1. CsCu2Cl3 [Cmcm]: r2SCAN+rVV10 density 4.15 g/cm³, energy above competing phases 31 meV/atom, cohesive energy 3.37 eV/atom
2. CsCl-type CsBr: r2SCAN+rVV10 density 4.57 g/cm³, cohesive energy 3.19 eV/atom; vs observed: density = 4.44 g/cm³ (Tl-activated scintillator), cohesive energy = 139.7 kcal/mol
3. Na<sub>2</sub>MoO<sub>4</sub> [Fd-3m]: r2SCAN+rVV10 density 3.73 g/cm³, energy above competing phases -100 meV/atom, cohesive energy 5.07 eV/atom; vs observed: density = 3.5 g/cm³
4. Li4HgSb2 [R-3m]: r2SCAN+rVV10 density 5.47 g/cm³, energy above competing phases 77 meV/atom, cohesive energy 2.32 eV/atom, states at Fermi level 0.32 per eV per atom
5. TaO<sub>2</sub>Br [Cmcm]: r2SCAN+rVV10 density 7.11 g/cm³, energy above competing phases -15 meV/atom, cohesive energy 6.41 eV/atom
6. YCuTe<sub>2</sub> [P3m1]: r2SCAN density 6.00 g/cm³, energy above competing phases 30 meV/atom, cohesive energy 4.20 eV/atom
7. GaF<sub>3</sub> [Fd-3m]: r2SCAN density 3.31 g/cm³, energy above competing phases 17 meV/atom, cohesive energy 4.25 eV/atom; vs observed: GaF3 (R-3c): cohesive energy = 4.35 eV per atom (heats of formation); GaF3 (rhombohedral, R-3c): density = 4.47 g/cm³
8. ordered Hf<sub>0.5</sub>Zr<sub>0.5</sub>O<sub>2</sub> [P2<sub>1</sub>/c]: r2SCAN density 7.27 g/cm³, energy above competing phases 52 meV/atom, cohesive energy 7.62 eV/atom